chlorinated monoclinic-phase HfO₂(1̄11), 2.3 nm⁻² terminal Cl plus 6.9 nm⁻² bridging Cl, recoil ejection of HfCl3 from the surface, kick along the outward normal to the group HfCl3 as a whole with ligands that it shared with its neighbours, which has 4 Hf-O and 5 Cl-Hf bonds to the surface and whose Hf lies 2.16 Å below the highest atom, 1.31 nm² cell at 0 K, one trajectory after a recoil of 17.21 eV by r²SCAN molecular dynamics (remark: may be off, as the trajectory didn't conserve energy well) => greatest atomic displacement in the substrate at the instant the recoiling HfCl₃ escapes 2.38 Å